DFT results

* Zr₄S₇Se (#8), 2D sheet, 3 layers thick: r2SCAN+D3(BJ) hole mass (harmonic mean over directions) 0.283 m_e
* RaSb₂O₆ (#162): DFT (r2SCAN) (remark: doubtful) hole mass (harmonic mean over directions) 1.930 m_e
* ScNbPt₂Sn₂ (#31): DFT (r2SCAN) hole mass (harmonic mean over directions) 0.817 m_e, shear modulus (Hill average) 66.11 GPa, Young's modulus (Hill average) 171.9 GPa, Poisson's ratio (Hill average) 0.300, longitudinal speed of sound in a polycrystal 4.773 km/s
* K₂NaNbSe₄ (#121): DFT-LDA hole mass (harmonic mean over directions) 0.850 m_e